Relaxed structures from a DFT study of these cases:
- trihydrido(trimethylamine)aluminium adsorbed on a full inhibitor layer of (dimethylamino)trimethylsilane (bound by SiMe3(NMe2) → SiC5H14N* + ½ H2; 1.9 per nm²) on bare Ru(0001)
- the reaction AlH3(NMe3) → AlH2(NMe3)* + H* (AlH3(NMe3) = trihydrido(trimethylamine)aluminium) at a full inhibitor layer of (dimethylamino)trimethylsilane (bound by SiMe3(NMe2) → SiC5H14N* + ½ H2; 1.9 per nm²) on bare Ru(0001)
- the reaction AlH3(NMe3) → AlH3(NMe3)* (between the inhibitors; AlH3(NMe3) = trihydrido(trimethylamine)aluminium) at a full inhibitor layer of (dimethylamino)trimethylsilane (bound by SiMe3(NMe2) → SiC5H14N* + ½ H2; 1.9 per nm²) on bare Ru(0001)
- the reaction [C5H14NSi]* + AlH3(NMe3) → H* + [C5H14NSi]AlH2(NMe3)* (AlH3(NMe3) = trihydrido(trimethylamine)aluminium) at a full inhibitor layer of (dimethylamino)trimethylsilane (bound by SiMe3(NMe2) → SiC5H14N* + ½ H2; 1.9 per nm²) on bare Ru(0001)
- trihydrido(trimethylamine)aluminium adsorbed on a full inhibitor layer of (dimethylamino)trimethylsilane (bound by SiMe3(NMe2) → SiC5H14N* + ½ H2; 1.9 per nm²), less one molecule per cell, on bare Ru(0001)
- the reaction AlH3(NMe3) → AlH2(NMe3)* + H* (AlH3(NMe3) = trihydrido(trimethylamine)aluminium) at a full inhibitor layer of (dimethylamino)trimethylsilane (bound by SiMe3(NMe2) → SiC5H14N* + ½ H2; 1.9 per nm²), less one molecule per cell, on bare Ru(0001)

They can include metastable forms and reference structures, such as a clean host or a free molecule. Learned potentials proposed many of the starting structures, and made any amorphous part.

A slab (C15H42N3Ru100Si3), relaxed in r2SCAN+rVV10 with the first 50 atoms held:
163
Lattice="13.485 0 0 -6.7425 11.6784 0 0 0 25" pbc="T T F"
Ru 0 1.557 6
Ru 2.697 1.557 6
Ru 5.394 1.557 6
Ru 8.091 1.557 6
Ru 10.788 1.557 6
Ru -1.349 3.893 6
Ru 1.348 3.893 6
Ru 4.045 3.893 6
Ru 6.742 3.893 6
Ru 9.439 3.893 6
Ru -2.697 6.229 6
Ru 0 6.229 6
Ru 2.697 6.229 6
Ru 5.394 6.229 6
Ru 8.091 6.229 6
Ru -4.046 8.564 6
Ru -1.349 8.564 6
Ru 1.348 8.564 6
Ru 4.045 8.564 6
Ru 6.742 8.564 6
Ru -5.394 10.9 6
Ru -2.697 10.9 6
Ru 0 10.9 6
Ru 2.697 10.9 6
Ru 5.394 10.9 6
Ru 1.348 0.779 8.126
Ru 4.045 0.779 8.126
Ru 6.742 0.779 8.126
Ru 9.439 0.779 8.126
Ru 12.136 0.779 8.126
Ru 0 3.114 8.126
Ru 2.697 3.114 8.126
Ru 5.394 3.114 8.126
Ru 8.091 3.114 8.126
Ru 10.788 3.114 8.126
Ru -1.349 5.45 8.126
Ru 1.348 5.45 8.126
Ru 4.045 5.45 8.126
Ru 6.742 5.45 8.126
Ru 9.439 5.45 8.126
Ru -2.697 7.786 8.126
Ru 0 7.786 8.126
Ru 2.697 7.786 8.126
Ru 5.394 7.786 8.126
Ru 8.091 7.786 8.126
Ru -4.046 10.121 8.126
Ru -1.349 10.121 8.126
Ru 1.348 10.121 8.126
Ru 4.045 10.121 8.126
Ru 6.742 10.121 8.126
Ru -0.01 1.557 10.24
Ru 4.054 3.898 10.224
Ru -2.711 6.213 10.23
Ru 8.087 6.219 10.239
Ru -4.035 8.573 10.25
Ru 1.338 8.567 10.247
Ru 4.049 8.566 10.242
Ru 6.739 8.568 10.249
Ru -5.39 10.891 10.245
Ru -2.704 10.89 10.202
Ru 5.397 10.902 10.249
Ru 2.707 1.567 10.256
Ru 5.394 1.559 10.254
Ru 8.088 1.553 10.254
Ru 10.788 1.561 10.256
Ru -1.355 3.896 10.27
Ru 1.363 3.902 10.254
Ru 6.742 3.894 10.255
Ru 9.436 3.895 10.253
Ru 0.001 6.22 10.266
Ru 2.7 6.22 10.265
Ru 5.393 6.227 10.254
Ru -1.346 8.58 10.261
Ru -0.009 10.89 10.266
Ru 2.694 10.892 10.254
Ru 1.319 0.8 12.294
Ru 4.061 0.771 12.317
Ru 6.754 0.82 12.3
Ru 9.46 0.792 12.288
Ru 12.11 0.766 12.296
Ru 0.02 3.102 12.321
Ru 5.389 3.116 12.289
Ru 8.085 3.11 12.325
Ru 10.794 3.074 12.298
Ru -1.366 5.462 12.336
Ru 1.358 5.484 12.313
Ru 4.051 5.451 12.3
Ru 6.736 5.451 12.291
Ru -2.696 7.743 12.316
Ru 0.023 7.774 12.294
Ru 2.711 7.759 12.287
Ru 5.402 7.777 12.3
Ru 8.066 7.817 12.287
Ru 4.101 10.124 12.277
Ru 6.761 10.105 12.307
Ru 2.658 3.106 12.356
Ru 9.44 5.467 12.365
Ru -4.095 10.094 12.361
Ru 1.415 10.114 12.4
Ru -1.306 10.106 12.49
C -2.794 10.818 13.741
H 4.016 0.321 14.042
C 1.491 2.362 13.998
C -2.893 6.17 14.037
H 1.361 1.235 14.197
H -2.721 7.295 14.226
H 0.458 2.782 14.257
H -1.883 5.696 14.288
H 8.176 3.014 14.376
N 1.642 10.098 14.591
Si -0.201 10.219 14.61
H 8.779 0.501 14.743
H 1.703 7.991 14.749
H 3.284 8.795 14.849
H -3.007 10.458 14.756
H 3.463 11.127 14.863
H 4.816 2.604 15.017
H 4.402 4.313 14.978
H 1.188 5.832 14.991
H 7.262 6.564 14.989
H 6.504 1.035 15.056
H 7.186 4.3 15.15
C 2.227 8.866 15.138
C 2.407 11.227 15.138
H 10.577 2.725 15.232
C 7.969 3.571 15.35
H -0.511 7.837 15.386
H 8.308 7.913 15.382
C 4.228 3.379 15.518
C 6.27 0.123 15.615
Si 2.432 2.883 15.592
Si 9.579 5.824 15.624
H 2.83 5.745 15.655
C 8.052 6.886 15.671
H -0.507 4.254 15.814
C -0.745 8.833 15.77
H 5.226 0.197 15.923
N 9.148 4.16 15.88
C 1.781 5.565 15.893
H -1.831 8.883 15.875
H 7.575 2.791 16.015
C 10.177 3.179 16.158
H 2.164 8.86 16.235
H 2.333 11.252 16.234
H 2.908 0.567 16.285
N 1.555 4.197 16.3
H 6.879 0.115 16.524
H 4.605 3.487 16.542
C 0.166 3.983 16.645
C 2.311 1.382 16.706
H 11.003 3.637 16.701
H 1.482 6.255 16.693
H 7.646 6.915 16.686
H 1.291 1.003 16.8
H 9.769 2.368 16.774
H -0.307 8.934 16.769
H -0.019 2.937 16.897
H -1.768 6.061 16.939
C -2.823 6.295 17.083
H -2.888 7.371 17.258
H -0.114 4.591 17.514
H 2.696 1.599 17.705
H -3.171 5.79 17.988

A slab (AlC18H54N4Ru100Si3), relaxed in r2SCAN+rVV10 with the first 50 atoms held:
180
Lattice="13.485 0 0 -6.7425 11.6784 0 0 0 27.5" pbc="T T F"
Ru 0 1.557 6
Ru 2.697 1.557 6
Ru 5.394 1.557 6
Ru 8.091 1.557 6
Ru 10.788 1.557 6
Ru -1.349 3.893 6
Ru 1.348 3.893 6
Ru 4.045 3.893 6
Ru 6.742 3.893 6
Ru 9.439 3.893 6
Ru -2.697 6.229 6
Ru 0 6.229 6
Ru 2.697 6.229 6
Ru 5.394 6.229 6
Ru 8.091 6.229 6
Ru -4.046 8.564 6
Ru -1.349 8.564 6
Ru 1.348 8.564 6
Ru 4.045 8.564 6
Ru 6.742 8.564 6
Ru -5.394 10.9 6
Ru -2.697 10.9 6
Ru 0 10.9 6
Ru 2.697 10.9 6
Ru 5.394 10.9 6
Ru 1.348 0.779 8.126
Ru 4.045 0.779 8.126
Ru 6.742 0.779 8.126
Ru 9.439 0.779 8.126
Ru 12.136 0.779 8.126
Ru 0 3.114 8.126
Ru 2.697 3.114 8.126
Ru 5.394 3.114 8.126
Ru 8.091 3.114 8.126
Ru 10.788 3.114 8.126
Ru -1.349 5.45 8.126
Ru 1.348 5.45 8.126
Ru 4.045 5.45 8.126
Ru 6.742 5.45 8.126
Ru 9.439 5.45 8.126
Ru -2.697 7.786 8.126
Ru 0 7.786 8.126
Ru 2.697 7.786 8.126
Ru 5.394 7.786 8.126
Ru 8.091 7.786 8.126
Ru -4.046 10.121 8.126
Ru -1.349 10.121 8.126
Ru 1.348 10.121 8.126
Ru 4.045 10.121 8.126
Ru 6.742 10.121 8.126
Ru 10.78 1.555 10.242
Ru -1.334 3.892 10.249
Ru 4.056 3.902 10.24
Ru 6.744 3.897 10.249
Ru 9.449 3.897 10.244
Ru -2.69 6.225 10.243
Ru 0.006 6.233 10.239
Ru 2.707 6.229 10.246
Ru -4.056 8.564 10.231
Ru 1.342 8.574 10.232
Ru 4.056 8.557 10.236
Ru 6.74 8.556 10.232
Ru -5.4 10.924 10.245
Ru -2.71 10.89 10.204
Ru 2.69 10.896 10.247
Ru 5.382 10.902 10.245
Ru 8.091 1.548 10.257
Ru 0.001 1.573 10.291
Ru 2.689 1.561 10.275
Ru 5.402 1.553 10.254
Ru 1.345 3.892 10.261
Ru 5.413 6.216 10.269
Ru 8.083 6.229 10.251
Ru -1.348 8.578 10.264
Ru -0.013 10.889 10.26
Ru 4.053 0.792 12.308
Ru 6.761 0.814 12.293
Ru 9.435 0.794 12.285
Ru 2.748 3.145 12.299
Ru 5.412 3.093 12.278
Ru 8.115 3.061 12.273
Ru 10.781 3.125 12.274
Ru 9.491 5.435 12.256
Ru -1.367 5.494 12.271
Ru 1.39 5.496 12.272
Ru 4.051 5.461 12.281
Ru 2.69 7.749 12.294
Ru 5.415 7.747 12.311
Ru -2.677 7.769 12.284
Ru 0.002 7.769 12.286
Ru 8.141 7.77 12.342
Ru -4.066 10.126 12.315
Ru 4.013 10.094 12.344
Ru 6.811 10.087 12.341
Ru 1.35 0.843 12.391
Ru 12.115 0.832 12.376
Ru 0.011 3.202 12.401
Ru 6.797 5.396 12.394
Ru 1.351 10.122 12.399
Ru -1.331 10.112 12.488
H 4.005 8.63 13.341
C -2.811 10.828 13.733
H 4.053 0.307 14.043
H 12.091 0.943 14.072
H 6.961 10.019 14.05
Al 5.339 10.813 14.228
H 3.424 3.697 14.344
C 8.697 7.646 14.429
H 8.234 3.205 14.5
C 1.368 0.998 14.562
H 1.507 5.35 14.572
H -3.781 7.232 14.615
H 9.277 4.642 14.678
N 7.188 5.05 14.702
H -0.212 5.808 14.685
H 5.105 7.04 14.724
N 1.272 10.096 14.68
Si -0.568 10.166 14.703
H -3.146 10.461 14.714
H 0.464 0.46 14.832
H 8.242 0.512 14.794
H 5.893 3.4 14.803
N 0.128 3.726 14.76
H -4.772 8.673 14.819
H 2.208 0.408 14.945
H -1.853 4.39 14.932
H 1.38 8.002 14.88
H 11.812 2.646 15.029
C 8.336 4.185 15.006
H 5.11 4.964 15.047
H 2.973 11.255 15.007
C 0.545 5.11 15.055
H 2.904 8.846 15.138
C 1.905 11.282 15.249
C 3.059 3.39 15.343
C -1.225 3.588 15.335
C 6.003 4.39 15.267
C 1.828 8.897 15.316
H 6.045 0.945 15.392
Si 1.383 2.604 15.424
Si 7.47 6.684 15.397
H -0.891 7.75 15.384
H 5.792 8.482 15.417
C 5.758 7.402 15.528
H 3.779 2.652 15.712
C -1.146 8.727 15.797
H -2.238 8.762 15.859
C -0.902 11.655 15.857
H 3.118 4.278 15.978
H 8.393 3.977 16.086
H 0.667 5.274 16.138
H -1.95 11.654 16.167
H 12.551 1.243 16.345
H 1.765 11.335 16.339
H 10.824 0.859 16.359
H -1.208 3.673 16.432
H 6.097 4.248 16.356
H 1.638 8.903 16.401
N 5.379 10.868 16.406
H -6.004 11.173 16.449
H 5.295 7.141 16.485
C 11.799 0.589 16.763
H -0.752 8.798 16.817
H 6.963 9.505 16.751
H -0.304 11.577 16.769
H 4.52 8.98 16.885
H 3.403 10.347 16.939
C 6.734 10.551 16.935
H 9.143 6.086 17.169
C 8.11 6.441 17.159
C 4.412 10.023 17.154
C 1.165 2.53 17.311
H 1.965 1.889 17.698
H 0.227 2.157 17.716
H 1.329 3.524 17.737
H 8.105 7.407 17.674
H 7.501 5.755 17.755
H 11.788 0.695 17.853
H 6.746 10.74 18.014
H 4.604 10.145 18.225

A slab (AlC18H54N4Ru100Si3), relaxed in r2SCAN+rVV10 with the first 50 atoms held:
180
Lattice="13.485 0 0 -6.7425 11.6784 0 0 0 27.5" pbc="T T F"
Ru 0 1.557 6
Ru 2.697 1.557 6
Ru 5.394 1.557 6
Ru 8.091 1.557 6
Ru 10.788 1.557 6
Ru -1.349 3.893 6
Ru 1.348 3.893 6
Ru 4.045 3.893 6
Ru 6.742 3.893 6
Ru 9.439 3.893 6
Ru -2.697 6.229 6
Ru 0 6.229 6
Ru 2.697 6.229 6
Ru 5.394 6.229 6
Ru 8.091 6.229 6
Ru -4.046 8.564 6
Ru -1.349 8.564 6
Ru 1.348 8.564 6
Ru 4.045 8.564 6
Ru 6.742 8.564 6
Ru -5.394 10.9 6
Ru -2.697 10.9 6
Ru 0 10.9 6
Ru 2.697 10.9 6
Ru 5.394 10.9 6
Ru 1.348 0.779 8.126
Ru 4.045 0.779 8.126
Ru 6.742 0.779 8.126
Ru 9.439 0.779 8.126
Ru 12.136 0.779 8.126
Ru 0 3.114 8.126
Ru 2.697 3.114 8.126
Ru 5.394 3.114 8.126
Ru 8.091 3.114 8.126
Ru 10.788 3.114 8.126
Ru -1.349 5.45 8.126
Ru 1.348 5.45 8.126
Ru 4.045 5.45 8.126
Ru 6.742 5.45 8.126
Ru 9.439 5.45 8.126
Ru -2.697 7.786 8.126
Ru 0 7.786 8.126
Ru 2.697 7.786 8.126
Ru 5.394 7.786 8.126
Ru 8.091 7.786 8.126
Ru -4.046 10.121 8.126
Ru -1.349 10.121 8.126
Ru 1.348 10.121 8.126
Ru 4.045 10.121 8.126
Ru 6.742 10.121 8.126
Ru -0.006 1.558 10.249
Ru 10.776 1.56 10.249
Ru 4.057 3.897 10.218
Ru 6.744 3.893 10.246
Ru -2.705 6.214 10.23
Ru 8.097 6.215 10.247
Ru -4.035 8.569 10.234
Ru 1.34 8.572 10.244
Ru 4.057 8.566 10.232
Ru 6.738 8.552 10.227
Ru -5.39 10.91 10.243
Ru -2.707 10.889 10.202
Ru 5.381 10.902 10.238
Ru 2.708 1.574 10.259
Ru 5.401 1.56 10.253
Ru 8.088 1.553 10.264
Ru -1.352 3.895 10.266
Ru 1.36 3.905 10.254
Ru 9.439 3.901 10.259
Ru 0.001 6.225 10.26
Ru 2.7 6.22 10.254
Ru 5.395 6.228 10.254
Ru -1.346 8.58 10.26
Ru -0.016 10.892 10.273
Ru 2.697 10.9 10.253
Ru 1.366 0.826 12.292
Ru 4.061 0.786 12.31
Ru 6.767 0.823 12.304
Ru 9.437 0.801 12.29
Ru 0.041 3.138 12.312
Ru 2.668 3.122 12.348
Ru 5.399 3.119 12.281
Ru 8.087 3.111 12.316
Ru 10.771 3.103 12.292
Ru 4.046 5.444 12.29
Ru -1.356 5.463 12.34
Ru 1.362 5.501 12.296
Ru 6.749 5.454 12.285
Ru -2.695 7.749 12.316
Ru 5.428 7.727 12.317
Ru 0.029 7.781 12.287
Ru 2.691 7.75 12.297
Ru 8.086 7.78 12.271
Ru -4.052 10.111 12.334
Ru 6.838 10.057 12.325
Ru 12.12 0.866 12.386
Ru 9.447 5.462 12.382
Ru 1.376 10.123 12.406
Ru 4.032 10.1 12.35
Ru -1.331 10.114 12.499
H 4.072 8.603 13.35
C -2.82 10.859 13.75
H 4 0.374 14.027
C -2.842 6.162 14.031
H 7.067 9.859 13.968
H 12.236 1.06 14.081
C 1.572 2.438 14.061
H 1.483 1.315 14.241
H -2.667 7.289 14.22
Al 5.502 10.889 14.156
H 0.532 2.835 14.287
H -1.82 5.689 14.263
H 7.988 3.1 14.5
N 1.391 10.047 14.667
Si -0.425 10.331 14.658
H 4.261 4.772 14.826
H 1.2 7.951 14.809
H -3.066 10.539 14.77
H 8.693 0.397 14.916
H 6.506 1.172 14.963
H 4.933 3.149 14.962
H 2.839 8.555 15.02
H 7.394 6.748 15.126
H 3.238 10.888 15.083
H 7.16 4.517 15.191
H 0.841 5.809 15.19
C 1.789 8.759 15.244
H 10.328 2.596 15.292
C 2.183 11.084 15.312
C 7.857 3.716 15.432
C 4.234 3.856 15.424
H 8.608 7.992 15.355
C 6.174 0.317 15.562
Si 2.549 3.071 15.584
Si 9.676 5.819 15.638
H 2.52 5.946 15.73
C 8.255 7.027 15.738
H -0.899 8.057 15.65
H 5.135 0.508 15.828
H 0.92 0.016 15.92
N 9.104 4.21 15.928
C -1.076 9.094 15.94
H -0.521 3.903 16.007
C 1.527 5.614 16.036
H 7.727 9.925 15.963
H 5.682 8.648 16.062
H -2.156 9.215 16.054
H 3.047 0.697 16.244
H 7.386 3.039 16.159
C 10.03 3.135 16.21
N 5.792 10.753 16.158
H 1.646 8.761 16.335
H 4.603 4.085 16.432
N 1.54 4.217 16.417
C -6.229 10.804 16.395
H 2.032 11.076 16.404
H 6.75 0.309 16.493
H 12.294 1.141 16.49
H 4.187 9.449 16.595
H 10.93 3.515 16.694
C 5.272 9.459 16.665
H 10.834 0.181 16.765
C 2.806 1.626 16.766
C 0.22 3.784 16.817
H 7.936 7.154 16.778
C 11.912 0.204 16.891
H 9.559 2.406 16.886
H -1.612 5.889 16.873
H 1.197 6.235 16.88
H -0.623 9.256 16.925
H 0.23 2.733 17.112
C -2.645 6.179 17.072
H -2.636 7.25 17.279
H 1.931 1.439 17.391
H 3.639 1.857 17.434
H -6.036 10.842 17.472
H -0.133 4.366 17.677
H 5.574 9.328 17.709
H 12.157 0.128 17.955
H -2.982 5.663 17.975

A slab (AlC18H54N4Ru100Si3), relaxed in r2SCAN+rVV10 with the first 50 atoms held:
180
Lattice="13.485 0 0 -6.7425 11.6784 0 0 0 27.5" pbc="T T F"
Ru 0 1.557 6
Ru 2.697 1.557 6
Ru 5.394 1.557 6
Ru 8.091 1.557 6
Ru 10.788 1.557 6
Ru -1.349 3.893 6
Ru 1.348 3.893 6
Ru 4.045 3.893 6
Ru 6.742 3.893 6
Ru 9.439 3.893 6
Ru -2.697 6.229 6
Ru 0 6.229 6
Ru 2.697 6.229 6
Ru 5.394 6.229 6
Ru 8.091 6.229 6
Ru -4.046 8.564 6
Ru -1.349 8.564 6
Ru 1.348 8.564 6
Ru 4.045 8.564 6
Ru 6.742 8.564 6
Ru -5.394 10.9 6
Ru -2.697 10.9 6
Ru 0 10.9 6
Ru 2.697 10.9 6
Ru 5.394 10.9 6
Ru 1.348 0.779 8.126
Ru 4.045 0.779 8.126
Ru 6.742 0.779 8.126
Ru 9.439 0.779 8.126
Ru 12.136 0.779 8.126
Ru 0 3.114 8.126
Ru 2.697 3.114 8.126
Ru 5.394 3.114 8.126
Ru 8.091 3.114 8.126
Ru 10.788 3.114 8.126
Ru -1.349 5.45 8.126
Ru 1.348 5.45 8.126
Ru 4.045 5.45 8.126
Ru 6.742 5.45 8.126
Ru 9.439 5.45 8.126
Ru -2.697 7.786 8.126
Ru 0 7.786 8.126
Ru 2.697 7.786 8.126
Ru 5.394 7.786 8.126
Ru 8.091 7.786 8.126
Ru -4.046 10.121 8.126
Ru -1.349 10.121 8.126
Ru 1.348 10.121 8.126
Ru 4.045 10.121 8.126
Ru 6.742 10.121 8.126
Ru 5.397 1.544 10.246
Ru 0.012 1.573 10.249
Ru 2.695 1.554 10.23
Ru 4.052 3.894 10.242
Ru 9.442 3.889 10.247
Ru -2.693 6.23 10.245
Ru 0 6.222 10.247
Ru 2.702 6.219 10.246
Ru -4.051 8.554 10.243
Ru 1.352 8.556 10.218
Ru 6.744 8.558 10.236
Ru -5.395 10.909 10.247
Ru -2.688 10.906 10.195
Ru 10.785 1.547 10.26
Ru 8.104 1.55 10.261
Ru -1.341 3.893 10.26
Ru 1.341 3.896 10.253
Ru 6.741 3.9 10.256
Ru 5.405 6.218 10.258
Ru 8.073 6.235 10.256
Ru -1.339 8.58 10.267
Ru 4.043 8.559 10.252
Ru -0.003 10.892 10.266
Ru 2.689 10.892 10.255
Ru 5.384 10.904 10.251
Ru 1.3 0.775 12.346
Ru 4.03 0.832 12.329
Ru 6.743 0.802 12.298
Ru 12.158 0.773 12.279
Ru 2.73 3.111 12.286
Ru 5.375 3.068 12.275
Ru 8.084 3.11 12.28
Ru 10.779 3.155 12.283
Ru 9.474 5.447 12.262
Ru -1.377 5.477 12.28
Ru 1.373 5.467 12.28
Ru 4.026 5.451 12.286
Ru 2.738 7.735 12.306
Ru -2.68 7.758 12.284
Ru -0.004 7.759 12.319
Ru 5.389 7.799 12.296
Ru -4.052 10.128 12.281
Ru 4.108 10.071 12.329
Ru 6.751 10.09 12.271
Ru -0.01 3.158 12.393
Ru 6.744 5.408 12.397
Ru 8.108 7.77 12.355
Ru 1.351 10.087 12.382
Ru -1.315 10.107 12.549
Ru 9.4 0.857 12.575
H 10.814 0.04 13.294
H 2.635 9.311 13.422
C -2.74 11.026 13.712
H -3.664 10.288 14.004
H 9.124 1.238 14.215
C 0.917 0.527 14.45
H 7.79 3.225 14.502
H 0.552 7.315 14.461
C 8.426 7.605 14.468
Al 1.831 11.143 14.523
H 6.177 0.942 14.581
H 2.988 3.424 14.609
H 6.721 11.671 14.633
N -0.133 3.337 14.709
H 5.441 3.52 14.748
H -2.177 3.846 14.664
N 6.832 5.105 14.708
H -4.091 7.115 14.655
Si -0.701 9.511 14.734
H -2.66 11.466 14.712
H 11.627 2.119 14.824
H 8.893 4.596 14.805
H 1.203 4.991 14.791
H -0.524 5.402 14.822
H 4.944 7.741 14.833
H 4.725 5.129 14.916
H -4.966 8.626 14.862
H -5.041 11.55 14.851
H 4.839 10.226 14.969
C -1.52 3.103 15.144
C 7.916 4.174 15.056
H 11.57 0.297 15.156
C 5.579 4.513 15.202
C 0.225 4.687 15.181
C 0.489 8.097 15.24
Si 0.993 2.092 15.394
H -2.659 8.232 15.419
H 1.525 8.405 15.368
C 2.695 2.848 15.5
Si 7.171 6.719 15.454
C 6.282 0.634 15.633
H 3.437 2.053 15.61
C 5.553 7.594 15.734
N 0.162 10.972 15.745
C 4.645 11.041 15.668
C -2.131 9.048 15.918
H 5.285 0.637 16.085
H 7.894 3.922 16.128
H 0.139 7.592 16.149
H 5.792 8.576 16.148
H -2.876 9.821 16.118
N 3.238 11.004 16.122
H 6.889 1.384 16.152
H -1.622 3.204 16.235
H 5.598 4.39 16.297
H 0.247 4.734 16.282
H 3.34 8.914 16.293
H 10.005 1.414 16.374
H 2.774 3.523 16.36
H 4.948 7.057 16.471
H 5.304 10.961 16.54
H -1.778 8.656 16.874
C 3.129 9.768 16.933
C 9.796 0.528 16.972
C 0.472 1.829 17.195
H 8.837 5.966 17.186
C 7.832 6.394 17.195
C 0.037 10.613 17.177
H 8.78 0.589 17.347
H -0.5 1.341 17.292
H 0.292 9.569 17.341
H 2.147 9.669 17.369
H -1.001 10.748 17.488
H 1.211 1.177 17.671
H 7.899 7.355 17.715
H 3.878 9.796 17.732
H 10.491 0.489 17.818
H 0.441 2.758 17.773
H 7.187 5.745 17.794
H 0.65 11.241 17.825

A slab (AlC13H40N3Ru100Si2), relaxed in r2SCAN+rVV10 with the first 50 atoms held:
159
Lattice="13.485 0 0 -6.7425 11.6784 0 0 0 25" pbc="T T F"
Ru 0 1.557 6
Ru 2.697 1.557 6
Ru 5.394 1.557 6
Ru 8.091 1.557 6
Ru 10.788 1.557 6
Ru -1.349 3.893 6
Ru 1.348 3.893 6
Ru 4.045 3.893 6
Ru 6.742 3.893 6
Ru 9.439 3.893 6
Ru -2.697 6.229 6
Ru 0 6.229 6
Ru 2.697 6.229 6
Ru 5.394 6.229 6
Ru 8.091 6.229 6
Ru -4.046 8.564 6
Ru -1.349 8.564 6
Ru 1.348 8.564 6
Ru 4.045 8.564 6
Ru 6.742 8.564 6
Ru -5.394 10.9 6
Ru -2.697 10.9 6
Ru 0 10.9 6
Ru 2.697 10.9 6
Ru 5.394 10.9 6
Ru 1.348 0.779 8.126
Ru 4.045 0.779 8.126
Ru 6.742 0.779 8.126
Ru 9.439 0.779 8.126
Ru 12.136 0.779 8.126
Ru 0 3.114 8.126
Ru 2.697 3.114 8.126
Ru 5.394 3.114 8.126
Ru 8.091 3.114 8.126
Ru 10.788 3.114 8.126
Ru -1.349 5.45 8.126
Ru 1.348 5.45 8.126
Ru 4.045 5.45 8.126
Ru 6.742 5.45 8.126
Ru 9.439 5.45 8.126
Ru -2.697 7.786 8.126
Ru 0 7.786 8.126
Ru 2.697 7.786 8.126
Ru 5.394 7.786 8.126
Ru 8.091 7.786 8.126
Ru -4.046 10.121 8.126
Ru -1.349 10.121 8.126
Ru 1.348 10.121 8.126
Ru 4.045 10.121 8.126
Ru 6.742 10.121 8.126
Ru 6.737 3.887 10.235
Ru 9.44 3.893 10.243
Ru 5.391 6.23 10.241
Ru 8.095 6.238 10.235
Ru -1.345 8.562 10.238
Ru 4.033 8.562 10.233
Ru -2.684 10.888 10.243
Ru 5.388 10.897 10.243
Ru 0.004 1.568 10.25
Ru 2.694 1.563 10.253
Ru 5.396 1.561 10.253
Ru 8.092 1.56 10.25
Ru 10.784 1.558 10.254
Ru -1.338 3.891 10.258
Ru 1.345 3.889 10.251
Ru 4.053 3.898 10.256
Ru -2.694 6.222 10.263
Ru -0.001 6.221 10.255
Ru 2.693 6.235 10.253
Ru -4.046 8.562 10.257
Ru 1.344 8.574 10.27
Ru 6.745 8.56 10.259
Ru -5.391 10.918 10.267
Ru 0.006 10.889 10.256
Ru 2.689 10.893 10.263
Ru 1.334 0.754 12.336
Ru 4.057 0.789 12.278
Ru 6.741 0.822 12.276
Ru 9.458 0.792 12.291
Ru 12.103 0.758 12.269
Ru 2.716 3.093 12.3
Ru 5.399 3.069 12.296
Ru 8.104 3.086 12.297
Ru 10.754 3.128 12.292
Ru -1.359 5.464 12.292
Ru 1.332 5.471 12.287
Ru 9.474 5.461 12.302
Ru -2.708 7.754 12.295
Ru -0.003 7.757 12.302
Ru 2.672 7.779 12.289
Ru 8.135 7.8 12.298
Ru -4.057 10.097 12.287
Ru -1.377 10.14 12.341
Ru 4.052 10.149 12.286
Ru 6.767 10.117 12.298
Ru -0.009 3.101 12.404
Ru 3.961 5.412 12.389
Ru 6.85 5.389 12.35
Ru 5.38 7.883 12.377
Ru 1.353 10.137 12.4
H 7.088 5.263 14.008
H 3.84 5.373 14.097
Al 5.469 6.217 14.132
H 5.359 8.072 14.068
C 1.154 0.236 14.404
C -1.66 10.489 14.439
H 11.22 3.161 14.628
H 0.176 7.35 14.566
H -6.463 11.285 14.647
H 9.272 0.354 14.661
N -0.149 2.987 14.703
H 3.004 3.333 14.66
N 1.354 10.268 14.706
H -1.752 11.558 14.694
H 7.528 0.635 14.848
H 11.822 1.493 14.793
H -2.578 9.992 14.787
H -4.699 11.371 14.763
H 0.985 4.764 14.94
H -0.77 4.99 14.914
H 2.346 8.405 14.886
H 3.409 9.822 14.882
C 11.99 2.53 15.104
C 1.61 11.656 15.14
C 2.446 9.435 15.24
C 0.035 4.338 15.271
Si 1.084 1.814 15.356
C -0.273 7.865 15.433
Si -0.261 9.73 15.357
C 2.714 2.71 15.517
H -1.305 7.51 15.503
H 3.516 1.978 15.658
H 7.762 6.496 15.966
H 6.673 4.337 16.085
N 5.678 6.195 16.112
H 6.807 7.98 16.116
H 8.491 0.03 16.229
H 11.855 2.606 16.192
H 4.914 4.233 16.269
H 0.275 7.516 16.316
H 2.449 9.448 16.343
H 2.681 3.362 16.397
H 0.001 4.315 16.372
H 4.423 7.856 16.407
H 3.599 6.283 16.455
C 6.906 6.951 16.464
C 5.805 4.788 16.564
C 4.499 6.824 16.748
C 0.568 1.441 17.135
H -0.306 0.788 17.186
C -0.312 10.282 17.165
H -0.46 11.359 17.269
H 7.049 6.934 17.549
H 1.395 0.913 17.62
H -1.167 9.789 17.637
H 0.361 2.334 17.731
H 5.919 4.759 17.652
H 0.576 10.002 17.738
H 4.607 6.803 17.837
